Simulation summary

At the HSE06 level, a neutral Zr-on-Te antisite in a sheet of ZrTe (36-atom cell) (remark: doubtful) shows an electron affinity of 3.6 eV.

At the r2SCAN level, a (100) film of Fr2SnI4 (about 12 Å thick (on the ordered crystal's own axes), with Br for the outermost I) shows an electron affinity of 3.0 eV.

At the PBEsol+D3(BJ) level, the (110) surface of NaAgC2 (space group P4/mmm) (15.8 Å film) shows an electron affinity of 3.9 eV.

According to LDA, a (10-10)-oriented surface of Rb2NaRhCl6 (space group P-3m1) (6.0 Å thick film) has an electron affinity of 3.6 eV.